We ran HSE12s on Sc₅SiSe₄ (I4/m) and found that its volume is 20 Å³ per atom.
When LaCoNiGa5 (Imm2) is calculated with hybrid DFT (HSE06), the volume is 17 Å³ per atom.
When Ta₂W₄Mo (Cm) is calculated with PET-OMat-S (machine-learned potential), the volume is 17 Å³ per atom.
When Ba2SrReO6 (I4/m) is calculated with DFT-PBEsol, the volume is 15 Å³ per atom.
When Sc₃AgAl₃Ge₂ (P6̄2m) is calculated with r2SCAN+D3(BJ), the volume is 18 Å³ per atom.
When Sr₆LiMgIn₄ (C2/m) is calculated with r2SCAN+D3(BJ), the volume is 34 Å³ per atom.
We ran PET-OMAD-S (machine-learned potential) on copper germanium sulfide (Fdd2) and found that its volume is 18 Å³ per atom.
We ran DFT (r2SCAN) on AcBr₂I (Cmcm) and found that its volume is 35 Å³ per atom.
When ZrTiTe₃ (P2₁/m) is calculated with PET-OMat-S (machine-learned potential), the volume is 27 Å³ per atom.
When Ni18Al4GaSi (I4/mmm) is calculated with DFT (r2SCAN), the volume is 11 Å³ per atom.
When CuPb₂ (Fm3̄m) is calculated with PET-OMat-S (machine-learned potential), the volume is 26 Å³ per atom.
We ran hybrid DFT (HSE06) on Ag2Al2STe3 (C2) and found that its volume is 28 Å³ per atom.